1. As1 Ca3 O8 P1 [R3m, No. 160]: GGA-PBE mean electron mass 0.50 electron masses
2. ordered Na2ZnSn0.5Ge0.5O4 [P-1, No. 2]: GGA-PBE mean electron mass 0.30 electron masses